Calculated properties

MgO (Fm-3m, #225), C incorporated on the O sublattice, charge +3, spin 1/2, about Cs symmetry, nucleus: Mg with 5 O at 1.96 to 2.15 Å and 1 C at 2.19 Å, 2.19 Å from the atom with the most spin, mean of 2 alike | HSE06 hybrid DFT (remark: this charge is never the stable one; the isotropic part lacks core polarization) | ²⁵Mg A-tensor eigenvalue closest to zero: 0.63 MHz | ²⁵Mg A-tensor eigenvalue ranked second by absolute value: 0.85 MHz | magnesium-25 hyperfine interaction along the principal axis of strongest coupling: -1.12 MHz